First-principles data

Compound; System; Method; Remark; Adsorption energy before reaction (negative if bound) [eV]; Reaction energy (from the separated reactants to the separated products) [eV]; Reaction energy (from the separated reactants to the adsorbed products, before desorption) [eV]; Desorption energy of the gaseous product [eV]
4H-SiC(0001), with one H on each top Si atom; reaction Si-H* + SiMe3(NMe2) → Si-SiMe3* + HNMe2 (ligand exchange on a hydrogen-ended surface), 0.98 nm² cell; r2SCAN+rVV10; "not checked against measurements; on the hexagonally stacked one of this polytype's two terraces"; -0.41; 0.83; 0.53; 0.30